DFT results

crystal; symmetry; system; theory; remark; result
barium calcium arsenide (BaCa₂As₂); Cmc2₁, No. 36; -; DFT (PBEsol); doubtful; mean electronic relative permittivity 9.419
MoN; P3m1; neutral O interstitial, 36-atom cell, N-rich; DFT (PBEsol); -; formation energy 1.42 eV
Fe-Pd compound FePd; R3̄m, No. 166; neutral Pd-site vacancy, 32-atom supercell; DFT (PBE); -; "mean outward shift of the defect site's first shell of neighbours -0.050 Å; largest shift of a host atom 0.057 Å"
Al₈As₃PSb₄; I4̄m2, No. 119; -; DFT (PBE); -; formation energy -0.32 eV/atom
D023 TiAl₃; -; (100) slab, film 7.8 angstroms in thickness; MEAM (force field); -; surface energy 1.51 J/m2
Ba2AlTaO6; P4/mmm; neutral Ba vacancy, 40-atom cell; DFT (r2SCAN); doubtful; net spin moment of the cell 2 μB
ZrGe₅N₈; R3̄m, No. 166; neutral Zr on the Ge site (4-fold site), 28-atom supercell; DFT (LDA); -; "mean outward shift of the defect site's first shell of neighbours 0.124 Å; largest shift of a host atom 0.188 Å"
Ti-Co compound TiCo; Pm3̄m, No. 221; (110) slab, film 4.1 angstroms in thickness; DFT (PBEsol); -; work function 4.14 eV